First-principles data

Crystal & Space group & Functional & Average volume per atom [Å³ per atom] \\
\hline
tetragonal TaNi$_{5}$Al$_{4}$ & P4/mmm, no. 123 & DFT-r2SCAN & 12.2 \\